DFT results

Within DFT (r2SCAN), an O atom (bonded to 2 In and 2 Zn at 1.94 to 2.31 Å) in In-Zn-O in the amorphous phase (In:Zn at. ratio 1:1) (defect-free, quenched sample 6) (remark: such values missed their lab check; a learned potential made the glass) is found to have a ¹⁷O quadrupolar coupling constant C_Q of 3.35 MHz and a η (EFG) of 0.57.
The reaction O-Zr(NMe2)3* + H2S → O-Zr(NMe2)2(SH)* + HNMe2 (co-reactant's ligand exchange; following O-H* + Zr(NMe2)4 → O-Zr(NMe2)3* + HNMe2; the grafted Zr is bonded to one O and one OH of the surface) on α-cristobalite SiO$_{2}$(101) with a single-silanol density of 4.9 nm⁻² (1.63 nm² cell) was studied in HSE06-D3(BJ)//r²SCAN+rVV10 (remark: the starting surface has a lower form), where its E$_{LUMO}$ − E$_{vac}$ of the slab after reaction, with any gaseous byproduct removed equals -1.23 eV.